Simulation summary

r2SCAN meta-GGA gives TiTaMoRu (F4̄3m, no. 216) a titanium 3d density of states at the Fermi energy per eV per titanium atom of 0.46, a tantalum 5d density of states at the Fermi energy per eV per tantalum atom of 0.34, a molybdenum 4d density of states at the Fermi energy per eV per molybdenum atom of 1.29 and a ruthenium 4d density of states at the Fermi energy per eV per ruthenium atom of 0.92.
HSE06 hybrid DFT predicts that CsTlSnCl6 (P312) has a theoretical electronic band gap of 3.7 eV.
r2SCAN meta-GGA predicts that YPd₄CuZn₂ (R3̄m, no. 166) has a D(EF) of 0.42 per eV per atom.
r2SCAN meta-GGA predicts that NbMn₂Ni₉ (P4/mmm, no. 123) has a site-projected magnetic moment of Nb of -0.07 μ_B and a site-projected magnetic moment of Mn of 3.67 μ_B.
r2SCAN meta-GGA predicts that Heusler Ni₂VAl has a bare plasma frequency ωpl of 3.51 eV, an RMS Fermi velocity of 2.74 ×10⁵ m/s and a product of electrical resistivity ρ and carrier mean free path λ of 11.2 ×10⁻¹⁶ Ω m².
r²SCAN+rVV10 predicts that Ba₆In₂OF (Fm3̄m, no. 225) (remark: metallic, and in good metals electrons carry most of the heat) has a bulk/shear modulus ratio of 1.84, a vl of 3.19 km/s, a shear-wave speed cs of 1.79 km/s, a Debye sound velocity vD of 1.99 km/s, a characteristic Debye temperature Θ of 185 K and a minimum lattice contribution to the thermal conductivity of 0.36 W m-1 K-1.
r2SCAN meta-GGA predicts that gallium vanadate (I4̄, no. 82) has an energy above the convex hull of 37 meV atom⁻¹, a cohesive energy per atom of 5.44 eV per atom and a mass density of 2.63 g/cc.
r2SCAN meta-GGA predicts that HfNbNi₂Si₄ (P4mm, no. 99) has an absorptive part ε2 of the interband dielectric function averaged from 800 to 2500 nm of 39.